First-principles data

DFT-LDA predicts that an isolated sheet of SrGe2I6 (space group C2/m, No. 12) (1L) has an E_vac − E_CBM of 4.03 eV. r2SCAN meta-GGA gives a (10-10) slab of Ge5Si (space group P-62m, No. 189) (slab thickness 11.9 Å, H-passivated) an E_vac − E_CBM of 3.40 eV.